Calculated properties

r2SCAN run on Mn at the Σ11 (113)[1-10] symmetric tilt grain boundary in fcc Cu, substituted for Cu, areal solute concentration 4.72 atoms/nm² finished: shortest manganese-copper distance = 2.53 angstrom, Q_Bader of solute Mn = 0.72 e, change in grain boundary normal expansion with respect to the clean boundary = 0.13 angstrom, μ(Mn solute) = 3.99 μ_B